| Compound | Case | Functional | Remark | Result |
|---|---|---|---|---|
| low-density amorphous InGaZnO₄ (5.53 g/cm³) | O atom (bonded to 3 In and 1 Zn at 1.97 to 2.24 Å), defect-free, quenched sample 7 | r²SCAN | such values missed their lab check; a learned potential made the glass | C_Q(¹⁷O) -2.26 MHz; electric-field-gradient (EFG) asymmetry η 0.56 |
| amorphous In-Ga-Zn oxide (In:Ga:Zn = 3:2:1) | O atom (bonded to 1 In, 2 Ga and 1 Zn at 1.88 to 2.42 Å), defect-free, quenched sample 1 | LAK on r²SCAN geometries | such values missed their lab check; a learned potential made the glass | C_Q(¹⁷O) 4.46 MHz |
| amorphous In-Ga mixed oxide with a molar In-to-Ga ratio of 1:2 | O atom (bonded to 1 In and 2 Ga; 3.63 Å from the defect) at interstitial H (charge +1; as a hydroxyl; nearest metals Ga at 2.4 Å, In at 2.5 Å, Ga at 2.6 Å, In at 2.7 Å and Ga at 2.8 Å) | LAK on r²SCAN geometries | such values missed their lab check; a learned potential made the glass | C_Q(¹⁷O) 5.01 MHz |
| amorphous In-Zn oxide (In:Zn = 1:3) | O atom (bonded to 1 In and 3 Zn; 3.75 Å from the defect) at interstitial H (charge +1; as a hydroxyl; nearest metals Zn at 2.3 Å, In at 2.7 Å, Zn at 2.7 Å, Zn at 2.8 Å and In at 2.8 Å) | HSE06 on r²SCAN geometries | such values missed their lab check; a learned potential made the glass | C_Q(¹⁷O) 2.07 MHz |
| amorphous 4:2:3 indium-gallium-zinc oxide | O atom (bonded to 1 In, 1 Ga and 1 Zn at 1.82 to 2.11 Å), defect-free, quenched sample 5 | LAK on r²SCAN geometries | such values missed their lab check; a learned potential made the glass | C_Q(¹⁷O) 5.73 MHz |
| amorphous 1:1:2 indium-gallium-zinc oxide | O atom (bonded to 1 In and 3 Zn; 2.43 Å from the defect) at an O vacancy holding one H (charge -1; as H on metal; the missing O was bonded to 2 In and 2 Zn; nearest metals Zn at 1.6 Å, In at 1.9 Å, Zn at 2.3 Å, In at 2.8 Å and Zn at 3.5 Å) | r²SCAN | such values missed their lab check; a learned potential made the glass; metals trap two of the electrons, and in HSE06 such forms are almost never as stable as charge +1 | C_Q(¹⁷O) -1.28 MHz; electric-field-gradient (EFG) asymmetry η 0.87 |
| amorphous Ga₂O₃ (a-Ga₂O₃) | O atom (bonded to 3 Ga at 1.82 to 1.98 Å), defect-free, quenched sample 3 | LAK on r²SCAN geometries | such values missed their lab check; a learned potential made the glass | C_Q(¹⁷O) 4.81 MHz |
| amorphous In2O3 | O atom (bonded to 3 In; 3.49 Å from the defect) at an O vacancy (charge 0; the missing O was bonded to 4 In; nearest metals In at 1.8 Å, In at 2.2 Å, In at 2.9 Å, In at 3.0 Å and In at 3.1 Å) | LAK on r²SCAN geometries | such values missed their lab check; a learned potential made the glass; it may ionize in a larger cell; includes a lasting rearrangement of the glass | C_Q(¹⁷O) 4.80 MHz |
| amorphous In-Ga mixed oxide with a molar In-to-Ga ratio of 2:1 | O atom (bonded to 2 In and 2 Ga at 1.94 to 2.23 Å), defect-free, quenched sample 2 | r²SCAN | such values missed their lab check; a learned potential made the glass; the sign means little, as η is near 1 | C_Q(¹⁷O) 1.11 MHz; electric-field-gradient (EFG) asymmetry η 0.91 |
| amorphous In-Ga mixed oxide with a molar In-to-Ga ratio of 3:1 | O atom (bonded to 3 In; 3.70 Å from the defect) at an O vacancy (charge 0; the missing O was bonded to 1 In and 2 Ga; nearest metals Ga at 2.0 Å, In at 2.0 Å, Ga at 2.7 Å, Ga at 3.2 Å and In at 3.5 Å) | LAK on r²SCAN geometries | such values missed their lab check; a learned potential made the glass | C_Q(¹⁷O) 5.48 MHz |
| amorphous 3:1:2 indium-gallium-zinc oxide | O atom (of a hydroxyl; neighbours In at 2.13 Å (which has 5 O), In at 2.16 Å (6 O); H at 0.973 Å; 0.97 Å from the defect) at interstitial H (charge +1; as a hydroxyl; nearest metals In at 2.6 Å, In at 2.7 Å, Ga at 2.9 Å, In at 3.0 Å and Ga at 3.1 Å) | HSE06 on r²SCAN geometries | such values missed their lab check; a learned potential made the glass | C_Q(¹⁷O) -6.27 MHz; electric-field-gradient (EFG) asymmetry η 0.58 |
| amorphous 1:1:4 indium-gallium-zinc oxide | O atom (bonded to 1 In and 3 Zn; 3.80 Å from the defect) at an O vacancy holding two H (charge 0; as two H on metals; the missing O was bonded to 4 Zn; nearest metals Zn at 1.9 Å, Zn at 2.0 Å, Zn at 2.1 Å, Zn at 2.1 Å and Zn at 3.7 Å) | LAK on r²SCAN geometries | such values missed their lab check; a learned potential made the glass; includes a lasting rearrangement of the glass | C_Q(¹⁷O) -2.84 MHz |